Formula, System, Functional, Remark, Result
H-passivated Si(110) with a single H bonded to every outermost Si atom, "reaction GeH4 → GeH3* + H* (opening one of the surface's Si-Si bonds), 1.25 nm² supercell", HSE06-D3(BJ)//r2SCAN+rVV10, r2SCAN+rVV10 missed its lab check on barriers, activation barrier (from the adsorbed state) 2.52 eV; transition-state energy (relative to the separated reactants) 2.30 eV
α-cristobalite SiO₂(101) with 4.9 single Si-OH groups per nm², "reaction O-SiH(NMe2)2* + NH3 → O-SiH(NH2)(NMe2)* + HNMe2 (co-reactant's ligand exchange; following O-H* + SiH(NMe2)3 → O-SiH(NMe2)2* + HNMe2; the grafted Si is bonded to one O of the surface), 1.63 nm² surface cell", ωB97M-V//r2SCAN+rVV10 with a CCSD(T) cluster correction, r2SCAN+rVV10 missed its lab check on barriers; a higher saddle may lie on the way; the saddle covers only a later part of the step; the saddle may be that of another motion, "activation barrier (from the adsorbed state) 0.69 eV; transition-state energy (relative to the separated reactants) 0.03 eV; reverse barrier (from the adsorbed products) 0.55 eV; overall barrier (largest rise from any state to a later one, desorption included) 0.89 eV"